DFT results

InGa2AlSbP3 (space group Pm) by LDA (remark: doubtful: it includes the strain energy of another functional's geometry) → energy of mixing from Ga3AlSbP3 and In3AlSbP3 in the Pm structure -7.474 meV/atom